AMSET without the carriers' screening of phonons (r2SCAN's bands fitted to HSE06's, with spin-orbit coupling) predicts that Cu2InGaTe4 [I-4] has an AMSET-predicted Seebeck coefficient α at 900 K for 10¹⁹ cm⁻³ electron doping of -245 μV K⁻¹, an electron POP scattering rate at 900 K (undoped crystal) of 37.6 per ps and a ratio of POP to total scattering rate for electrons in the pristine crystal at T = 900 K of 82 %.

DFT-r2SCAN predicts that the (0 0 1) surface of scandium zirconium oxide Sc<sub>4</sub>ZrO [C2/c] has a surface energy of 1.41 J m⁻².

r2SCAN+rVV10 predicts that Dy2(CN2)NBr [Cmmm] (remark: 4f moments left out) has a magnetization M of 0.00 μB per atom.

DFT-r2SCAN predicts that the (0 0 1) surface of Ti<sub>3</sub>PdAl<sub>4</sub> intermetallic [P4/mmm] has a workfunction of 4.34 eV.

DFT-HSE06 predicts that ordered InAs<sub>0.25</sub>P<sub>0.75</sub> [Amm2] has a lattice thermal conductivity κ<sub>a</sub> at room temperature (Boltzmann transport, HSE06 hybrid functional) of 43.62 W m-1 K-1, a BTE-calculated LTC along the b axis at room temperature using HSE06 of 37.78 W m-1 K-1, a c-axis lattice thermal conductivity at room temperature from the Boltzmann transport equation with HSE06 of 39.89 W m-1 K-1, a cutoff MFP giving half of the total lattice thermal conductivity at room temperature by the BTE with the HSE06 hybrid functional of 746.0 nm, an orientation-averaged phonon thermal conductivity at room temperature excluding phonon-isotope scattering (BTE with the HSE06 hybrid functional) of 40.58 W m-1 K-1 and a fraction of the scattering of heat-carrying phonons arising from four-phonon (4ph) processes in an HSE06 Boltzmann transport calculation at room temperature of 25.6 %.

DFT-r2SCAN predicts that the (1 0 1) surface of Li<sub>2</sub>BaMg<sub>10</sub> intermetallic [Fmmm] has a surface energy of 0.67 J m⁻².

Boltzmann equation in r2SCAN+U gives the lithium titanium vanadium oxide Li<sub>5</sub>Ti<sub>2</sub>V<sub>3</sub>O<sub>10</sub> [P-1] (remark: without scattering by spins) a κ<sub>lat</sub> anisotropy ratio (max/min) at room temperature from BTE calculations using r2SCAN with a Hubbard U correction of 1.40, a r2SCAN+U BTE phonon thermal conductivity κ<sub>ph</sub> in the direction of poorest heat conduction at room temperature of 4.70 W m-1 K-1 and a r2SCAN+U BTE lattice thermal conductivity κ<sub>lat</sub> at room temperature, averaged over x, y and z of 5.78 W m-1 K-1.

HSE06+D3 predicts that RbPO3 [Pnma] has a calculated minimum direct band gap of 6.85 eV, a crystallographic density D<sub>x</sub> of 3.20 g/cc and an energy relative to competing phases of 17 meV atom⁻¹.

r2SCAN+rVV10 predicts that the (1 0 -1) surface of kermesite (Sb<sub>2</sub>OS<sub>2</sub>) has an ionization potential (IP) of 5.50 eV.

DFT-r2SCAN predicts that Y8InS4 [I4/m] has a modulus of rigidity of 39 GPa and a modulus of elasticity of 99 GPa.

DFT-HSE06 gives Li2HfWO6 [R3] a calculated minimum direct band gap of 4.75 eV.

DFT-r2SCAN predicts that ilmenite MgTiO<sub>3</sub> has a modulus of rigidity of 95 GPa and a modulus of elasticity of 242 GPa.